GFN1-xTB (tight binding) gives monoclinic Ga$_{3}$PAs$_{2}$ (Cc, #9) (ε$_{biax}$ = +1.5% in the (010) plane) a strain-induced change in total energy of 3.825 meV/atom and a mean in-plane stress (negative in compression) of 1.743 GPa.
DFT (r2SCAN) predicts that rhombohedral CuAlTi$_{2}$O$_{6}$ (R3, #146) ([1$\bar{1}$00] axis strained uniaxially by -2%) has a strain-induced change in total energy of 3.117 meV/atom and a uniaxial stress (tension positive) of -5.126 GPa.
MACE-MPA-0 (machine-learned potential) gives monoclinic GaAlB$_{2}$N$_{4}$ (Cm, #8) ([001] axis strained uniaxially by +1.5%) a strain-induced change in total energy of 2.221 meV/atom and a uniaxial stress (tension positive) of 5.676 GPa.
DFT (PBE) gives rhombohedral Cs$_{2}$O (R$\bar{3}$m, #166) (ε$_{biax}$ = -1% in the (0001) plane) a strain-induced change in total energy of 0.754 meV/atom and a mean in-plane stress (negative in compression) of -0.255 GPa.
CHGNet 0.3.0 (machine-learned potential) predicts that cubic La$_{3}$Tl (Pm$\bar{3}$m, #221) (ε$_{biax}$ = -2.4% in the (001) plane) has a strain-induced change in total energy of 1.385 meV/atom and a mean in-plane stress (negative in compression) of -0.349 GPa.
DFT (PBEsol) gives InGaAsSb (Pmm2) (-3% biaxial strain in the (001) plane) a strain-induced change in total energy of 13.51 meV/atom and a mean in-plane stress (negative in compression) of -2.594 GPa.
PET-OMAD-S (machine-learned potential) gives monoclinic SnPbSeTe (P2$_{1}$/m, #11) (ε$_{biax}$ = +2.4% in the (100) plane) a strain-induced change in total energy of 7.705 meV/atom and a mean in-plane stress (negative in compression) of 1.537 GPa.
rigid-ion Morse (force field) gives orthorhombic ordered Sn$_{0.25}$Si$_{0.75}$O$_{2}$ (Immm, #71) (ε$_{biax}$ = -3% in the (001) plane) a strain-induced change in total energy of 37.62 meV/atom and a mean in-plane stress (negative in compression) of -22.93 GPa.
PET-OMAD-S (machine-learned potential) gives orthorhombic Hf$_{2}$ZrNbN$_{4}$ (Cmmm, #65) ([001] axis strained uniaxially by -4.5%) a strain-induced change in total energy of 22.76 meV/atom and a uniaxial stress (tension positive) of -14.44 GPa.
PET-OMat-S (machine-learned potential) predicts that rutile CrO2 (P42/mnm) (-0.8% biaxial strain in the (110) plane) has a strain-induced change in total energy of 2.110 meV/atom and a mean in-plane stress (negative in compression) of -4.277 GPa.
AM05 gives tetragonal ScCd$_{4}$ (I4/m, #87) ([001] axis strained uniaxially by -3%) (remark: doubtful: it includes the strain energy of another functional's geometry) a strain-induced change in total energy of 5.519 meV/atom.
PET-OMat-S+D3(BJ) (machine-learned potential) gives GaAlO3 (R3c) (-1.5% biaxial strain in the (0001) plane) a strain-induced change in total energy of 6.541 meV/atom and a mean in-plane stress (negative in compression) of -7.788 GPa.
PET-MAD-S 1.6 (machine-learned potential) gives tetragonal WMoN (I4$_{1}$md, #109) ([110] axis strained uniaxially by +2%) a strain-induced change in total energy of 4.721 meV/atom and a uniaxial stress (tension positive) of 6.146 GPa.
SevenNet-l3i5 (machine-learned potential) predicts that L12 HfRh$_{3}$ (biaxially strained by -3.6% in the (001) plane, cell otherwise fixed) has a strain-induced change in total energy of 61.40 meV/atom and a mean in-plane stress (negative in compression) of -19.42 GPa.
GFN1-xTB (tight binding) predicts that AlB3N4 (Pm) (+1% uniaxial strain along [100]) has a strain-induced change in total energy of 0.911 meV/atom and a uniaxial stress (tension positive) of 3.644 GPa.
MACE-MPA-0 (machine-learned potential) predicts that hexagonal close-packed Mg (ε$_{biax}$ = -3.6% in the (11$\bar{2}$0) plane) has a strain-induced change in total energy of 12.10 meV/atom and a mean in-plane stress (negative in compression) of -2.196 GPa.